Simulation summary

Compound  System  Method  Remark  Result
In2O3 glass  reaction In-O + H2 → In-H + H-O of one molecule with one In-O bond, at one 2.11 Å bond picked as typical, with the attacked In bonded to 5 O, and the leaving O to 4 In at angles of 99°, 117° and 126° to the bond, with the molecule beside it, before it reacts  r2SCAN+rVV10  a learned potential made the glass; other bonds change too  internuclear distance r between the attacked indium and the leaving oxygen 2.17 Å; In···H separation of the attacked centre and the guest molecule's attacking atom 2.20 Å; r(attacking H···transferred H) 0.78 Å; r(leaving O···transferred H) 2.03 Å
amorphous InGaZnO4  reaction In-O + HBr → In-Br + H-O of one molecule with one In-O bond, at one 2.2 Å bond picked as typical, with the attacked In bonded to 5 O, and the leaving O to 2 Zn and 2 In at angles of 103°, 104° and 105° to the bond, in the product  r2SCAN+rVV10  a learned potential made the glass; other bonds change too; the molecule falls apart with no barrier  internuclear distance r between the attacked indium and the leaving oxygen 3.80 Å; In–Br distance (attacked atom to the molecule's Br) 2.71 Å; distance between the Br of the molecule and the transferred H 3.04 Å; r(leaving O···transferred H) 0.98 Å